Simulation summary

Sc3As2S (10-10) surface (#164), 6.5 Å slab; HSE06 (remark: doubtful: it includes the strain energy of another functional's geometry); surface energy per unit area: 1.93 J m⁻²
RhPtGe2 (010) surface (#31), 16.6 Å slab; r²SCAN+SOC (remark: doubtful: it includes the strain energy of another functional's geometry); surface energy per unit area: 2.03 J m⁻²